Simulation summary

Within r2SCAN with HSE06 band edges, N$_2$O$_3$Zr$_3$ in Cm is found to have a p-type Fermi-level pinning energy relative to the valence band maximum of 2.41 eV and an n-type Fermi-level limit below the conduction band edge of 1.46 eV. Within r2SCAN, Al$_4$AuGa$_3$La$_2$ in P$\bar{4}$m2 is found to have an Au-site V$_{zz}$ of -21.2 ×10²¹ V/m² and a η of the EFG at Au of 0.00.